Calculated properties

Task: estimate the DFT-r2SCAN result for the (010) surface of Au-In-Sn compound Au₄InSn₂ (space group Pbam, orthorhombic) (15.6 Å film).
Answer: density of states N(E) averaged over approximately EF ± 0.2 eV 0.329 states/eV per atom

Task: estimate the vdW-DF2 result for the (110) surface of Ru-Pt-Ni-Al compound RuPtNi₃Al₅ (space group P4mm, tetragonal) (4.2 Å film) (remark: doubtful).
Answer: density of states N(E) averaged over approximately EF ± 0.2 eV 0.603 states/eV per atom

Task: estimate the WC result for the (100) surface of CaFeNiAs2 (space group I-4m2) (7.9 Å film) (remark: not the ground state).
Answer: vacuum work function 4.1 eV

Task: estimate the DFT-PBEsol result for the Cu_Ir defect (site 2 of 2) in V-Mo-Ir compound VMoIr₆ (space group P6̄m2, hexagonal) (5.56% Cu).
Answer: density of states N(E) averaged over approximately EF ± 0.4 eV 0.580 states/eV per atom